First-principles data

Calculations on N interstitial at the C-core 90° basal Shockley partial dislocation in silicon carbide (SiC) (#186) (4H polytype, Burgers vector 1/3⟨1-100⟩, line along ⟨11-20⟩, glide plane (0001), core structure: glide set, with the single-period reconstruction, one defect per 12.3 Å of line) with DFT-r2SCAN yield a nearest-neighbor distance of N at the dislocation core, charge state +1 of 1.71 Å, a net atomic charge of N at the dislocation core from Löwdin population analysis, charge state +1 of -0.99 e, a distance r from the core center, most stable site, charge state +1 of 1.4 Å and an excess Voronoi cell volume in the defect-free core at its preferred segregation site (charge state +1) of -1.8 %.